Calculations on Ti3VC2P2 in P-6m2, No. 187 (ordered P-6m2 structure with 15% unlike-atom pairs) with PBEsol yield a mean density of states in a window of roughly ±0.4 eV centred on EF of 0.447 states/eV per atom and a ΔE vs. P3m1 order of 4.718 meV/atom. With PBEsol, we obtain for Pd6AlSn in Amm2, No. 38 a mean density of states in a window of roughly ±0.4 eV centred on EF of 0.643 states/eV per atom.